Relaxed structures from a DFT study of SiH2I2 adsorbed on a free monolayer of WS2

They can include metastable forms and reference structures, such as a clean host or a free molecule. Learned potentials proposed many of the starting structures, and made any amorphous part.

A slab (H2I2S32SiW16), relaxed in r2SCAN+rVV10 with the first atom held:
53
Lattice="12.6823 0 0 -6.3411 10.9832 0 0 0 24" pbc="T T F"
S 1.585 0.915 5
S 4.756 0.915 5
S 7.926 0.913 4.998
S 11.1 0.914 4.999
S 0 3.66 5.004
S 3.17 3.662 5.002
S 6.34 3.661 5.001
S 9.513 3.662 4.999
S -1.584 6.405 5
S 1.587 6.404 5.002
S 4.756 6.405 5.003
S 7.926 6.406 5
S -3.17 9.152 5
S 0.001 9.151 5
S 3.171 9.15 5.001
S 6.341 9.151 5
W 0.001 1.829 6.565
W 3.171 1.83 6.562
W 6.342 1.83 6.562
W 9.512 1.829 6.558
W -1.585 4.575 6.565
W 1.585 4.574 6.566
W 4.756 4.575 6.565
W 7.926 4.575 6.562
W -3.17 7.321 6.562
W 0.001 7.321 6.562
W 3.171 7.321 6.565
W 6.342 7.321 6.564
W -4.756 10.067 6.562
W -1.585 10.067 6.562
W 1.586 10.067 6.562
W 4.756 10.066 6.562
S 1.589 0.913 8.123
S 4.756 0.914 8.124
S 7.928 0.915 8.124
S 11.094 0.913 8.122
S -0.001 3.659 8.131
S 3.171 3.659 8.127
S 6.342 3.66 8.126
S 9.51 3.657 8.122
S -1.584 6.409 8.123
S 1.585 6.406 8.128
S 4.757 6.406 8.127
S 7.928 6.405 8.126
S -3.17 9.152 8.124
S 0.001 9.152 8.125
S 3.171 9.152 8.126
S 6.342 9.153 8.126
H 9.668 1.921 10.745
I 0.008 1.314 11.69
I -1.973 4.824 11.684
Si 10.515 2.401 11.857
H 9.932 2.074 13.172

A slab (H2I2S32SiW16), relaxed in r2SCAN+rVV10 with the first atom held:
53
Lattice="12.6823 0 0 -6.3411 10.9832 0 0 0 24" pbc="T T F"
S 1.585 0.915 5
S 4.756 0.915 5.003
S 7.926 0.914 5.005
S 11.096 0.914 5.003
S 0 3.659 5
S 3.17 3.66 5.002
S 6.339 3.659 5.003
S 9.51 3.658 5.002
S -1.586 6.406 4.998
S 1.586 6.405 5
S 4.754 6.405 5
S 7.926 6.404 4.999
S -3.17 9.152 4.999
S 0 9.154 5.002
S 3.17 9.152 5.003
S 6.339 9.152 4.999
W 0 1.828 6.564
W 3.169 1.829 6.565
W 6.34 1.829 6.567
W 9.511 1.829 6.566
W -1.587 4.575 6.56
W 1.585 4.575 6.564
W 4.755 4.575 6.565
W 7.925 4.575 6.564
W -3.171 7.321 6.561
W -0.002 7.321 6.56
W 3.171 7.321 6.565
W 6.341 7.321 6.559
W -4.756 10.066 6.559
W -1.586 10.067 6.564
W 1.585 10.066 6.567
W 4.755 10.066 6.565
S 1.585 0.909 8.123
S 4.754 0.914 8.129
S 7.926 0.914 8.129
S 11.098 0.914 8.129
S -0.004 3.661 8.122
S 3.169 3.66 8.129
S 6.34 3.661 8.129
S 9.512 3.661 8.127
S -1.586 6.406 8.123
S 1.582 6.407 8.122
S 4.759 6.408 8.123
S 7.926 6.407 8.124
S -0.002 9.15 8.127
S 3.171 9.15 8.129
S -3.172 9.151 8.124
S 6.342 9.15 8.124
H 0.144 5.401 10.778
I 1.15 2.478 11.693
I 3.185 5.961 11.691
Si 0.996 4.904 11.879
H 0.432 5.234 13.201

A slab (H2I2S32SiW16), relaxed in r2SCAN+rVV10 with the first atom held:
53
Lattice="12.6823 0 0 -6.3411 10.9832 0 0 0 24" pbc="T T F"
S 1.585 0.915 5
S 4.755 0.915 4.999
S 7.927 0.916 4.999
S 11.098 0.915 5.002
S 0 3.66 4.996
S 3.173 3.66 4.997
S 6.343 3.662 4.999
S 9.512 3.66 5.001
S -1.586 6.406 5
S 1.586 6.409 4.996
S 4.757 6.407 4.999
S 7.928 6.406 5.001
S -3.171 9.152 5.001
S -0.001 9.152 4.998
S 3.173 9.154 4.998
S 6.341 9.153 5.001
W 0.001 1.832 6.562
W 3.17 1.831 6.562
W 6.34 1.831 6.56
W 9.512 1.83 6.563
W -1.584 4.576 6.562
W 1.588 4.577 6.556
W 4.757 4.576 6.561
W 7.928 4.576 6.563
W -3.17 7.322 6.563
W 0.001 7.322 6.561
W 3.171 7.323 6.56
W 6.342 7.322 6.561
W -4.755 10.068 6.563
W -1.585 10.068 6.562
W 1.586 10.066 6.559
W 4.756 10.067 6.565
S 1.585 0.916 8.127
S 4.756 0.915 8.124
S 7.924 0.913 8.12
S 11.098 0.917 8.127
S 0.006 3.665 8.117
S 3.17 3.662 8.122
S 6.341 3.66 8.124
S 9.513 3.66 8.127
S -1.583 6.406 8.125
S 1.586 6.406 8.121
S 4.756 6.408 8.124
S 7.927 6.407 8.125
S -3.17 9.153 8.125
S 0.001 9.152 8.123
S 3.168 9.152 8.123
S 6.343 9.151 8.124
H 9.188 1.397 10.728
I 4.787 9.994 11.702
I -0.91 2.992 11.797
Si 10.106 1.217 11.871
H 9.395 1.298 13.162
